{"formula": "ordered Hf0.5Ti0.5Si2", "sg": "No. 22", "xc": "DFT (LDA)", "remark": "doubtful: it includes the strain energy of another functional's geometry", "energy of formation [eV/atom]": -0.62}